{"formula": "LuAP perovskite", "xc": "r2SCAN", "highest principal lattice thermal conductivity (LTC) at 300 K from an r2SCAN phonon BTE calculation [W/m-K]": 11.50}
{"formula": "CuHg2InSe4", "sg": "I-42m", "case": "temperature: 300", "xc": "r2SCAN", "remark": "without scattering by electrons", "highest principal lattice thermal conductivity (LTC) at 300 K from an r2SCAN phonon BTE calculation [W/m-K]": 1.36, "isotopically pure average lattice thermal conductivity at 300 K (r2SCAN, BTE) [W/m-K]": 1.23, "κph,a (300 K, r2SCAN BTE) [W/m-K]": 1.36, "κph(300 K) parallel to b from the Peierls–Boltzmann equation at the r²SCAN level [W/m-K]": 1.36, "κph ∥ c (300 K, BTE, r2SCAN) [W/m-K]": 0.94}